First-principles data

| formula | symmetry | system | method | remark | substitution energy [eV] |
|---|---|---|---|---|---|
| MgHg2ZnS4 | R3m | Au substituting for Zn, 1 in 4 | BEEF-vdW | doubtful: it includes the strain energy of another functional's geometry | 2.50 |
| Sr1 Zn2 | #194 | Al substitutional on Zn (Al_Zn) (6-fold site), 1 in 24 | r²SCAN | - | -0.28 |